{"compound": "Rh3Tl4", "space_group": "R-3m", "method": "SCAN", "electronic DOS in a window of about ±0.2 eV centered on the Fermi energy [states/eV per atom]": 0.673}